Calculated properties

NaH (sodium hydride) (space group P6₃/mmc)
functional: PBEsol
lowest optical phonon at the zone centre (negative if imaginary): 144.4 cm⁻¹

Sn₃SeTe₂ (space group P3̄m1), on the lattice of Pb3SeTe2
functional: PET-OMat-S (machine-learned potential)
lowest optical phonon at the zone centre (negative if imaginary): -64.14 cm⁻¹

RbNa₂Li₃P₂ (space group R3̄m)
functional: PET-OMAD-S (machine-learned potential)
lowest optical phonon at the zone centre (negative if imaginary): -83.70 cm⁻¹

NaKSe (space group Cmme)
functional: MACE-MPA-0 (machine-learned potential)
lowest optical phonon at the zone centre (negative if imaginary): -77.18 cm⁻¹

Sr2CaAl7 (space group P-4m2)
functional: PBEsol
lowest optical phonon at the zone centre (negative if imaginary): 56.10 cm⁻¹

GeSi5 (space group P-3m1), +2% uniaxial strain along [0001], other dimensions held
functional: GFN1-xTB (tight binding)
lowest optical phonon at the zone centre (negative if imaginary): 49.52 cm⁻¹

K₂BaIrO₅ (space group Immm)
functional: MACE-MPA-0 (machine-learned potential)
lowest optical phonon at the zone centre (negative if imaginary): 56.08 cm⁻¹

HfZr (space group P6̄m2), +2% biaxial strain in the (0001) plane
functional: PBEsol
lowest optical phonon at the zone centre (negative if imaginary): 84.90 cm⁻¹

Y₂Ga₂Si₂N (space group I4/mmm)
functional: PET-MAD-S 1.6 (machine-learned potential)
lowest optical phonon at the zone centre (negative if imaginary): 85.40 cm⁻¹

C2N2O6S2 (space group C2/c), at 6 GPa
functional: rVV10
lowest optical phonon at the zone centre (negative if imaginary): 80.63 cm⁻¹

Ga₅P₂As₂Sb (space group R3m)
functional: GFN1-xTB (tight binding)
lowest optical phonon at the zone centre (negative if imaginary): 27.10 cm⁻¹

Hf4Pt3Pd (space group Pm)
functional: PBEsol
lowest optical phonon at the zone centre (negative if imaginary): 67.80 cm⁻¹